First-principles data

## SiH4 adsorbed on a bare amorphous Al2O3 slab, not dissociated, surface concentration 0.90E14 cm-2
RPBE-D3//r2SCAN+rVV10 results
remark: not checked against measurements; one small patch, and a learned potential made the glass; at best metastable, as a reacted form is lower in r2SCAN+rVV10
adsorption energy (negative if bound): -0.33 eV

## monoclinic hafnium oxide, Ni-on-Hf substitution (NiHf), charge 0, spin 1, about C1 symmetry, nucleus: O with 1 Ni at 2.18 Å and 2 Hf at 2.21 to 2.25 Å, 2.18 Å from the atom with the most spin
HSE06 results
remark: the ground state is unsure
p-orbital spin population in the atom's PAW sphere: 0.746 electrons

## alpha-quartz silica (P3221), Al-on-Si substitution (AlSi), ground-state configuration in each charge state
DD-r2SCAN results
remark: the supercell may bias an open shell's anisotropy; not checked against measurements
lowest principal value of the defect elastic dipole, q = +1, Fermi energy at the valence-band maximum (expansion positive): -1.3 eV
intermediate principal value of the elastic dipole tensor (positive = expansive) for charge state +1, Fermi level at the VBM: 1.0 eV
largest principal value of the elastic dipole tensor in charge state +1 with the Fermi level at the VBM (positive for lattice expansion): 4.9 eV

## amorphous InGaZnO4, reaction Zn-O + HF → Zn-F + H-O of one molecule with one Zn-O bond, at one 1.97 Å bond picked as typical, with the attacked Zn bonded to 5 O, and the leaving O to 1 Ga, 1 Zn and 1 In at angles of 99° and 126° to the bond
r2SCAN+rVV10 results
remark: a learned potential made the glass; other bonds change too; the molecule falls apart with no barrier; the attacked bond doesn't fully break; includes a lasting rearrangement of the glass
ΔZPE of reaction (vs. free molecule + bare glass): 0.12 eV

## pair of neutral Fe and Ni atoms in vacuum, ΔE = E_pair − ΣE_atom, lowest electronic state identified
scalar-relativistic MP2 results
remark: not checked against measurements; far from CCSD(T), as second order isn't enough
E_int at R = 1.1 Å: 35.68 eV
E_int at R = 1.2 Å: 19.78 eV
E_int at R = 1.3 Å: 11.93 eV

## reaction of adsorbed H2O with adsorbed O to give 2 adsorbed OH on Mo(321)
optB88-vdW//rev-vdW-DF2 results
remark: the same calculation in rev-vdW-DF2 missed its lab check; no saddle, as the path falls straight to the products; the top lies below the separated reactants or products
ΔE_max of the proposed path vs. separately adsorbed reactants: -0.05 eV

## tetragonal copper dialuminide (I4/mcm), Ni-on-Cu substitution (NiCu)
PBEsol + defect scattering theory results
remark: not checked against measurements
orientationally averaged specific residual resistivity (dilute limit): 0.602 μΩ cm per at.%

## (Lu, Ta) co-doped monoclinic ZrO2 (P21/c) with 3.12% Lu and 3.12% Ta on the cation sites, fully relaxed, single Zr30LuTaO64 SQS
r²SCAN results
mean static dielectric constant at fixed strain: 20.2
lowest principal clamped static permittivity ε^S: 16.5
intermediate principal static κ at fixed strain: 21.2
largest principal low-frequency dielectric constant, clamped (fixed strain): 22.9